Relaxed structures from a DFT study of the aqueous cleavage of the Si-N bond of SiF3-NHSiH3 (a cluster model of silicon nitride) by H3PO4; 2 further explicit waters

They can include metastable forms and fragments. Learned potentials proposed many of the starting structures.

The reactants' complex (3 F, 11 H, 1 N, 6 O, 1 P and 2 Si atoms, singlet), relaxed in B3LYP-D4 in a continuum of water:
24
pbc="F F F"
F -1.023 -2.683 -1.924
Si -1.469 -1.154 -1.864
F -2.464 -0.998 -3.103
F -2.407 -0.988 -0.582
N -0.189 -0.104 -1.828
Si 1.338 -0.145 -2.669
O 1.608 1.075 1.058
P 0.336 1.979 1.184
O 0.881 3.398 1.614
O -0.492 1.485 2.427
O -0.455 2.111 -0.064
O 1.179 -1.444 1.28
O -1.402 -0.973 2.164
H -0.318 0.716 -1.2
H 1.585 1.166 -3.315
H 2.456 -0.438 -1.74
H 1.249 -1.214 -3.69
H 1.459 0.059 1.107
H 1.441 3.414 2.41
H -0.889 0.561 2.351
H 1.189 -1.913 0.431
H 0.241 -1.456 1.58
H -1.812 -1.395 2.936
H -2.042 -1.059 1.437

The products' complex (3 F, 11 H, 1 N, 6 O, 1 P and 2 Si atoms, singlet), relaxed in B3LYP-D4 in a continuum of water:
24
pbc="F F F"
F -2.274 -1.562 -0.679
Si -0.605 -1.57 -0.289
F -0.489 -3.068 -0.919
F 1.04 -1.596 0.091
N 1.112 0.485 2.121
Si 2.744 -0.347 2.174
O -1.032 1.938 -2.167
P 0.158 1.143 -1.538
O 1.293 1.115 -2.643
O 0.727 1.741 -0.308
O -0.372 -0.31 -1.383
O -3.276 0.72 -1.887
O -0.938 -1.284 1.316
H 0.321 -0.194 2.069
H 3.521 0.414 3.173
H 3.335 -0.236 0.833
H 2.511 -1.733 2.613
H -3.019 -0.114 -1.439
H 1.015 0.801 -3.522
H 0.943 1.096 2.929
H -3.888 1.162 -1.277
H 1.004 1.068 1.251
H -1.874 -1.166 1.536
H -1.955 1.499 -2.054

An intermediate (3 F, 11 H, 1 N, 6 O, 1 P and 2 Si atoms, singlet), relaxed in B3LYP-D4 in a continuum of water:
24
pbc="F F F"
F 0.136 0.308 2.51
Si -0.807 -0.07 1.185
F -1.542 1.456 1.172
F -2.041 -0.72 2.106
N 0.009 -1.825 1.122
Si 1.493 -2.093 0.109
O 0.756 1.96 -1.973
P 1.027 1.765 -0.528
O 2.593 1.734 -0.319
O 0.534 2.957 0.393
O 0.434 0.464 0.048
O -1.359 0.386 -2.618
O -1.784 -0.579 -0.309
H 0.22 -2.088 2.093
H 1.842 -3.519 0.306
H 2.569 -1.233 0.627
H 1.149 -1.847 -1.301
H -1.629 -0.161 -1.246
H 2.892 1.599 0.598
H -0.344 2.773 0.797
H -2.098 0.93 -2.933
H -0.714 -2.497 0.833
H -2.737 -0.711 -0.173
H -0.599 1.012 -2.499

An intermediate (3 F, 11 H, 1 N, 6 O, 1 P and 2 Si atoms, singlet), relaxed in B3LYP-D4 in a continuum of water:
24
pbc="F F F"
F -2.069 1.384 -0.179
Si -1.459 -0.002 -0.815
F -2.667 -0.03 -1.977
F -0.326 0.308 -1.964
N -1.816 -1.558 -0.221
Si -1.065 -2.465 1.055
O 1.492 0.703 2.289
P 1.272 0.625 0.736
O 2.38 -0.295 0.183
O 1.51 2.055 0.214
O -0.121 0.103 0.452
O -0.449 3.64 0.279
O 2.023 -1.285 -2.116
H -2.594 -2.025 -0.685
H 0.368 -2.748 0.8
H -1.173 -1.806 2.381
H -1.79 -3.76 1.12
H 1.34 -0.122 2.786
H 2.259 -0.697 -0.77
H 0.722 2.737 0.278
H -1.205 3.029 0.186
H -0.57 4.075 1.138
H 1.219 -0.828 -2.424
H 2.719 -1.038 -2.747

An intermediate (3 F, 11 H, 1 N, 6 O, 1 P and 2 Si atoms, singlet), relaxed in B3LYP-D4 in a continuum of water:
24
pbc="F F F"
F -0.095 -2.752 1.408
Si -0.542 -1.714 0.195
F -1.705 -1.058 1.127
F -0.871 -2.948 -0.81
N -1.14 -0.521 -1.219
Si -0.48 -0.771 -2.892
O 2.276 1.094 0.072
P 2.125 -0.27 0.837
O 3.379 -1.041 0.851
O 0.942 -0.987 0.089
O 1.615 0.026 2.295
O -0.622 1.433 2.397
O -0.135 2.065 -0.239
H -0.914 0.446 -0.912
H -0.523 0.54 -3.573
H -1.36 -1.751 -3.555
H 0.902 -1.264 -2.766
H -0.311 2.958 -0.573
H -1.37 0.812 2.425
H 0.79 0.595 2.384
H -0.759 2.049 3.135
H -2.168 -0.55 -1.262
H 1.398 1.561 -0.111
H -0.43 2.049 0.7

An intermediate (3 F, 11 H, 1 N, 6 O, 1 P and 2 Si atoms, singlet), relaxed in B3LYP-D4 in a continuum of water:
24
pbc="F F F"
F -2.354 -2.008 -1.574
Si -0.99 -1.634 -0.771
F 0.373 -1.54 -1.675
F -0.701 -3.238 -0.422
N -1.317 0.216 -1.204
Si -2.719 1.054 -0.412
O 1.998 2.726 1.792
P 1.561 1.423 1.011
O 0.974 1.64 -0.335
O 0.554 0.716 2
O 2.914 0.645 1.017
O -0.976 -1.175 0.829
O 3.034 -1.356 -0.595
H -1.404 0.287 -2.226
H -3.179 2.099 -1.35
H -3.777 0.057 -0.165
H -2.213 1.642 0.841
H 1.289 3.378 1.932
H -0.453 0.756 -0.971
H -0.041 0.036 1.578
H -0.892 -1.904 1.465
H 3.194 -2.191 -0.126
H 2.166 -1.47 -1.025
H 2.96 -0.159 0.385

An intermediate (3 F, 11 H, 1 N, 6 O, 1 P and 2 Si atoms, singlet), relaxed in B3LYP-D4 in a continuum of water:
24
pbc="F F F"
F 2.223 -1.947 -0.365
Si 1.421 -0.51 -0.058
F 0.423 0.849 0.116
F 2.816 0.371 0.195
N 1.566 -0.092 -1.962
Si 0.63 1.317 -2.615
O -1.829 1.769 1.442
P -2.049 0.264 1.899
O -3.261 0.366 2.897
O -2.263 -0.647 0.739
O -0.891 -0.152 2.843
O 1.158 -0.894 1.612
O -0.18 -1.417 -0.581
H 1.315 -0.935 -2.493
H -0.801 1.074 -2.368
H 0.903 1.352 -4.07
H 1.139 2.54 -1.97
H 2.566 0.045 -2.161
H -4.122 0.579 2.496
H -1.028 -1.149 -0.09
H -0.019 -0.486 2.357
H -1.084 1.849 0.812
H 1.492 -1.758 1.892
H -0.125 -2.388 -0.568
